First-principles data

Ni₄Pd, slab model of the (110) surface, approximately 9 Å thick, {100} in cubic notation, with gold replacing the outermost palladium; HISS (remark: doubtful: the run may have ended in a false, metastable or unconverged electronic or spin state); magnetic moment 0.75 μB per atom
BaScB2O6 in R-3, neutral Ba vacancy, 40-atom cell; r2SCAN meta-GGA; mean outward shift of the defect site's first shell of neighbours 0.061 Å; largest shift of a host atom 0.166 Å
monoclinic Si₅C in P2/m, No. 10; r2SCAN meta-GGA; lattice constant a 6.272 Å; lattice constant b 3.573 Å; lattice constant c 8.843 Å
tetragonal Ni₂PdPt₃Fe₆ in P4/mmm, No. 123; DFT (PBEsol); lattice constant a 2.635 Å; lattice constant c 21.72 Å
hexagonal PbPdLa in P-62m, No. 189, (10-10) slab, 6.7-Å-thick slab; DFT (PBEsol); work function 2.97 eV
tetragonal Ag₂TaHf₅ in P-4m2, No. 115; PET-OMAD-S (machine-learned potential); formation energy 0.09 eV per atom
chalcopyrite cadmium silicon diphosphide, Ge_Si center, substitution level 1/8; DFT (PBEsol); substitution energy 0.46 eV
SrMnSb2 in P4/nmm, (100) surface, 8.7 Å film; r2SCAN meta-GGA (remark: not the ground state); density of states within about 0.2 eV of the Fermi level 0.439 states/eV per atom; spin polarisation near the Fermi level 41.19 %; largest spin moment on one atom 3.537 μB
CaPtGa2, (010) film, about 10 Å thick, with Eu for the outermost Ca; HSE06 hybrid DFT; magnetic moment 0.91 μB per atom
Ca3Zn in Cmcm, neutral Zn interstitial, 24-atom cell, Ca-rich; r2SCAN meta-GGA (remark: doubtful); formation energy 0.56 eV
orthorhombic CdCa₂As₂ in Cmc2₁, No. 36, V_As⁰ center (8-fold site), relative to the pure elements, supercell of 30 atoms; r2SCAN+D3(BJ) (remark: doubtful: it includes the strain energy of another functional's geometry); formation energy 3.39 eV
trigonal Ru₂SrO₆ in P-31m, No. 162, N_O center, substitution level 1/18; SevenNet-0 (machine-learned potential); substitution energy 2.61 eV